Calculations on As replacing Al near the interface between an Al2O3 overlayer and cation-terminated In0.5Ga0.5As(001) (2.1 Å into the amorphous Al2O3 from interface 1, the upper cation-terminated (001) face of In0.5Ga0.5As against Al2O3, at a site bonded to 6 O) with TASK (remark: one site in one model; shallow levels aren't counted; includes a wider rearrangement of the stack) yield a lowest-energy charge state over the entire In0.5Ga0.5As bandgap of 0.00 e.